Simulation summary

| Compound | Space group | Functional | Result |
|---|---|---|---|
| sulfur hexafluoride | C2/m | r2SCAN+rVV10 | elastic constant C11 25.1 GPa; elastic constant C12 5.4 GPa; elastic constant C13 6.7 GPa; elastic constant C22 28.1 GPa; elastic constant C23 6.1 GPa; elastic constant C33 25.5 GPa |
| NaInMo2O8 | P-1 | r2SCAN | elastic constant C44 9.9 GPa; elastic constant C55 9.7 GPa; elastic constant C66 13.4 GPa; elastic constant C14 -2.4 GPa; elastic constant C15 -4.3 GPa; elastic constant C16 -1.6 GPa |
| Sn4TeSe4 | I4/m | r2SCAN+rVV10 | elastic constant C11 78.7 GPa; elastic constant C12 25.3 GPa; elastic constant C13 24.1 GPa; elastic constant C33 99.7 GPa; elastic constant C44 12.8 GPa; elastic constant C66 15.1 GPa |
| La8YIn2 | Immm | r2SCAN | elastic constant C44 12.0 GPa; elastic constant C55 17.3 GPa; elastic constant C66 22.2 GPa |
| monoclinic GaAlO3 | C2/m | r2SCAN | elastic constant C11 270 GPa; elastic constant C12 115 GPa; elastic constant C13 158 GPa; elastic constant C22 384 GPa; elastic constant C23 75.2 GPa; elastic constant C33 402 GPa |
| Sc3RuIr2Ge3 | Amm2 | r2SCAN | elastic constant C44 99.5 GPa; elastic constant C55 100 GPa; elastic constant C66 99.4 GPa |
| K2TiSi6O15 | P-1 | r2SCAN | elastic constant C24 12.1 GPa; elastic constant C25 0.3 GPa; elastic constant C26 -21.0 GPa; elastic constant C34 -11.9 GPa; elastic constant C35 -2.0 GPa; elastic constant C36 -21.7 GPa |
| Sr2OIF | Cmme | r2SCAN+rVV10 | elastic constant C11 81.9 GPa; elastic constant C12 17.0 GPa; elastic constant C13 21.2 GPa; elastic constant C22 42.7 GPa; elastic constant C23 17.1 GPa; elastic constant C33 74.1 GPa |
| La2Ni2Sn | P4/mbm | r2SCAN | elastic constant C11 84.0 GPa; elastic constant C12 61.2 GPa; elastic constant C13 61.3 GPa; elastic constant C33 104 GPa; elastic constant C44 37.9 GPa; elastic constant C66 35.4 GPa |
| YGaSi | I41md | r2SCAN | elastic constant C11 136 GPa; elastic constant C12 61.5 GPa; elastic constant C13 62.9 GPa; elastic constant C33 210 GPa; elastic constant C44 62.3 GPa; elastic constant C66 71.6 GPa |
| Zn4GaAl7 | P-3m1 | r2SCAN | elastic constant C11 123 GPa; elastic constant C12 62.2 GPa; elastic constant C13 73.5 GPa; elastic constant C33 125 GPa; elastic constant C44 27.9 GPa; elastic constant C14 -0.3 GPa |
| MgSeO3·2H2O | P21/c | r2SCAN | elastic constant C44 35.5 GPa; elastic constant C55 22.5 GPa; elastic constant C66 25.0 GPa; elastic constant C15 5.4 GPa; elastic constant C25 -8.2 GPa; elastic constant C35 2.5 GPa |